Simulation summary

tetragonal barium calcium selenide (BaCa3Se4) in P4/mmm, tetragonal | PBEsol | lowest optical phonon at the zone centre (negative if imaginary): 45.59 cm⁻¹
cubic magnesium gallium nitride (Mg6Ga2N) in Fm-3m, cubic | PET-OMAD-S (machine-learned potential) | lowest optical phonon at the zone centre (negative if imaginary): 79.32 cm⁻¹
monoclinic AgAsO3 in C2/m, monoclinic | PBEsol | lowest optical phonon at the zone centre (negative if imaginary): 55.85 cm⁻¹
tetragonal Pd4Au4Bi intermetallic in I4/mmm, tetragonal | PET-OMAD-S (machine-learned potential) | lowest optical phonon at the zone centre (negative if imaginary): 67.62 cm⁻¹
tetragonal Pt3Ag2 intermetallic in I4/mmm, tetragonal | EAM (force field) | lowest optical phonon at the zone centre (negative if imaginary): 59.59 cm⁻¹
triclinic Mn2CuAs2O8 in P-1, triclinic | PBEsol | lowest optical phonon at the zone centre (negative if imaginary): 91.47 cm⁻¹
tetragonal MoPt4 intermetallic in I4/m, tetragonal | PBEsol | lowest optical phonon at the zone centre (negative if imaginary): 118.8 cm⁻¹
tetragonal Fe3GaAl2 intermetallic in P4/mmm, tetragonal | PBEsol | lowest optical phonon at the zone centre (negative if imaginary): 158.9 cm⁻¹
tetragonal FePtCu2 intermetallic in P4mm, tetragonal | PBEsol | lowest optical phonon at the zone centre (negative if imaginary): 110.7 cm⁻¹
monoclinic Fe3Ir8 intermetallic in C2/m, monoclinic | PET-OMat-S (machine-learned potential) | lowest optical phonon at the zone centre (negative if imaginary): 85.71 cm⁻¹
orthorhombic Pb5S4Te in Immm, orthorhombic | PET-OMAD-S (machine-learned potential) | lowest optical phonon at the zone centre (negative if imaginary): -25.46 cm⁻¹
tetragonal MgLaCuGa2 intermetallic in I-4m2, tetragonal | PBEsol | lowest optical phonon at the zone centre (negative if imaginary): 84.33 cm⁻¹
tetragonal francium indium oxide (FrInO2) in I-42d, tetragonal | PBEsol | lowest optical phonon at the zone centre (negative if imaginary): 57.14 cm⁻¹ | mean electronic relative permittivity: 4.197 | long-wavelength refractive index (mean over directions): 2.049
rhombohedral Co3Cu5 intermetallic in R-3m, rhombohedral | PBEsol | lowest optical phonon at the zone centre (negative if imaginary): 49.52 cm⁻¹
tetragonal LaRhNiAl2 intermetallic in P4/nmm, tetragonal | PBEsol | lowest optical phonon at the zone centre (negative if imaginary): 67.90 cm⁻¹
cubic CrRuIrGa intermetallic in F-43m, cubic | r2SCAN (remark: not the ground state) | lowest optical phonon at the zone centre (negative if imaginary): 196.1 cm⁻¹
monoclinic SnGe3Se3Te in Cm, monoclinic | PBEsol | lowest optical phonon at the zone centre (negative if imaginary): 38.81 cm⁻¹
orthorhombic zinc vanadium oxide (ZnVO3) in Cmcm, orthorhombic | PBEsol | lowest optical phonon at the zone centre (negative if imaginary): 80.25 cm⁻¹
YScSb2 in Pmmn | PBEsol | lowest optical phonon at the zone centre (negative if imaginary): 60.21 cm⁻¹
tetragonal ScCuOS in P4/nmm, tetragonal | r2SCAN | lowest optical phonon at the zone centre (negative if imaginary): 31.21 cm⁻¹
hexagonal zirconium niobium ruthenium carbide (ZrNbRuC) in P-6m2, hexagonal | MACE-MPA-0 (machine-learned potential) | lowest optical phonon at the zone centre (negative if imaginary): 46.44 cm⁻¹
monoclinic Ga3Al2P2Sb3 in Cm, monoclinic | PBEsol | lowest optical phonon at the zone centre (negative if imaginary): 48.65 cm⁻¹
triclinic gold bismuth sulfide (Au5BiS4) in P-1, triclinic | PET-MAD-S 1.6 (machine-learned potential) | lowest optical phonon at the zone centre (negative if imaginary): 10.09 cm⁻¹
tetragonal SrCa4Mg intermetallic in P4/mmm, tetragonal | PET-MAD-S 1.6 (machine-learned potential) | lowest optical phonon at the zone centre (negative if imaginary): 57.06 cm⁻¹
tetragonal MgSc5Pt4 intermetallic in P4/mmm, tetragonal | PET-MAD-S 1.6 (machine-learned potential) | lowest optical phonon at the zone centre (negative if imaginary): 43.66 cm⁻¹
orthorhombic sodium copper fluoride (NaCuF3) in Pnma, orthorhombic | SevenNet-0+D3(BJ) (machine-learned potential) (remark: doubtful: it relaxed to a cell whose proportions differ from the given one's by over 8%) | lowest optical phonon at the zone centre (negative if imaginary): 64.40 cm⁻¹
tetragonal lanthanum gold germanide (La2AuGe) in P4/mmm, tetragonal | PBEsol | lowest optical phonon at the zone centre (negative if imaginary): 56.31 cm⁻¹
Zr6CuTe2 in P-62m | PBEsol | lowest optical phonon at the zone centre (negative if imaginary): 100.5 cm⁻¹
orthorhombic Mg2ScSn3 intermetallic in Cmmm, orthorhombic | PET-OMat-S (machine-learned potential) | lowest optical phonon at the zone centre (negative if imaginary): 76.13 cm⁻¹
monoclinic Ge2Si2C in Cm, monoclinic | PBEsol | lowest optical phonon at the zone centre (negative if imaginary): 88.60 cm⁻¹
monoclinic Ba2CaB2S6 in C2/m, monoclinic | SevenNet-l3i5 (machine-learned potential) | lowest optical phonon at the zone centre (negative if imaginary): 41.59 cm⁻¹
orthorhombic hafnium rhodium arsenide (HfRhAs) in Pnma, orthorhombic | PBEsol | lowest optical phonon at the zone centre (negative if imaginary): 81.14 cm⁻¹